Calculated properties

r²SCAN predicts that ThMn12B6 (C2/m) has a volume of 11.3 Å³/atom.
r2SCAN+rVV10 predicts that LiCu3TiS4 (Fmm2) has a volume of 17.6 Å³/atom.
r²SCAN gives Cs2Np2F13 (P-3) a volume of 19.4 Å³/atom.
HSEsol predicts that KCuSc2S4 (Cmcm) has a volume of 19.6 Å³/atom.